DFT results

When Ca2Fe2O5 (Pnma) is measured, the ordered moment is 4.5 μB (for Fe, 4.2 K). Calculations on Ca₂Fe₂O₅ (dicalcium ferrite) (Ima2) with r²SCAN+U yield a largest sphere-integrated spin magnetisation of 3.87 Bohr magnetons and a ΔE (lowest non-altermagnetic order minus lowest altermagnetic order) of -36 meV per magnetic atom.
Calculations on Rh₆V₅Si (Immm) with r²SCAN yield a largest sphere-integrated spin magnetisation of 1.26 Bohr magnetons.
Calculations on Fr4CmO4 (C2/m) with r²SCAN+rVV10 yield a largest sphere-integrated spin magnetisation of 5.55 Bohr magnetons.
With r²SCAN, we obtain for K2BaOsO5 (Immm) a largest sphere-integrated spin magnetisation of 0.73 Bohr magnetons.
With r²SCAN+U, we obtain for K2NpO2Br4 (C2/m) a largest sphere-integrated spin magnetisation of 0.82 Bohr magnetons.
With r²SCAN+U+rVV10, we obtain for CrCdKCl₆ (P3̄1c) a largest sphere-integrated spin magnetisation of 2.75 Bohr magnetons.
Calculations on In₆HfSc₅ (Immm) with r²SCAN yield a largest sphere-integrated spin magnetisation of 0.55 Bohr magnetons.
With r²SCAN, we obtain for K2NpHfS4 (P2/m) a largest sphere-integrated spin magnetisation of 3.62 Bohr magnetons.